First-principles data

Q: What does HISS + transition-state theory with a kT/h prefactor give for O vacancy in the vicinity of the a-InGaZnO4/a-SiO2 interface (model no. 2) (3.4 Å into the amorphous InGaZnO4 from interface 2, total charge +2, reaction: H in the O vacancy + H on a nearby anion → the vacancy + H2) (remark: one path at one site in one model; more than one step, with one saddle converged; not checked against measurements)?
A: The base-10 logarithm of the zero-point-corrected forward rate in s⁻¹ at 125 °C is -8.9 and the base-10 logarithm of the zero-point-corrected forward rate in s⁻¹ at 400 °C is 0.2.